DFT results

Li2TaNbO6 (R3) by LDA => harmonic mean of the directional hole effective masses 2.115 m_0
ilmenite magnesium metastannate by GGA-PBEsol => harmonic mean of the directional hole effective masses 1.855 m_0
In2AlN3 (P3m1), +2% biaxial strain in the (0001) plane, other dimensions held by PBEsol+D3 => harmonic mean of the directional hole effective masses 0.219 m_0, ΔE vs. the undeformed cell 10.79 meV atom⁻¹, mean in-plane stress σ$_{∥}$ (positive = tensile) 5.916 GPa
Sb$_{2}$Se$_{2}$Te, two-dimensional crystal, under an in-plane biaxial strain of -0.8% by LDA => harmonic mean of the directional hole effective masses 0.393 m_0, ΔE vs. the undeformed cell 1.150 meV atom⁻¹, mean normal membrane stress (tension positive) -0.758 N/m